DFT results

| Compound | Case | Method | Remark | Thermodynamic charge-state transition energy (-1/-2) from the valence band top of GaN [eV] |
|---|---|---|---|---|
| Ga dangling bond with N_3 back-bonding and an added Cl, near the SiO₂/GaN interface on the polar faces | 0.6 Å into the GaN from its (0001) gallium-face interface with SiO₂ (interface 1) | r2SCAN | one site in one model; one charge is only metastable; a lower structure may be missing; the passivant doesn't stay bonded at the defect; the defect moves or rebonds away from this site; its depth differs with its charge; the same calculation in HSE06 missed its lab check | 3.48 |